DFT results

Fe2Co2PdPtNi2 (Pmmm), 1/1 superlattice by DFT (PBEsol) => mean Pt–neighbor distance (12 nearest neighbors) 2.561 Å